Calculated properties

NbIrSe4 (space group Cm)
functional: r²SCAN+rVV10 and r²SCAN
remark: signs depend on the cell's orientation
piezoelectric stress coefficient e31: 0.06 C/m2
piezoelectric stress coefficient e32: 0.10 C/m2
piezoelectric stress coefficient e33: -0.01 C/m2
piezoelectric stress coefficient e35: 0.15 C/m2